First-principles data

cubic diamond (C), S_C–H_i center, charge 0, spin 1/2, about Cs symmetry, nucleus: C with 4 C at 1.52 to 1.57 Å, 2.48 Å from the atom with the most spin, mean of 2 alike / HSE06 / carbon-13 contact hyperfine coupling 62.7 MHz / b(¹³C) (where A∥ = a + 2b) 1.13 MHz / atomic spin population (Voronoi partitioning) 0.028 electrons / PAW-sphere s spin population of the atom 0.008 electrons / l = 1 component of the spin population in the atom's PAW sphere 0.003 electrons
4H-SiC (space group P6_3mc), B_C–Mg_Si center, 4H polytype, charge -2, spin 1/2, on the quasi-cubic site of C and the quasi-cubic site of Si, about C3v symmetry, nucleus: C with 4 Si at 1.86 to 1.92 Å, 2.95 Å from the atom with the most spin, mean of 3 alike / r2SCAN on HSE06 geometries (remark: in a test radical the isotropic part was over 25% off the all-electron value) / carbon-13 contact hyperfine coupling 31.3 MHz / b(¹³C) (where A∥ = a + 2b) 4.05 MHz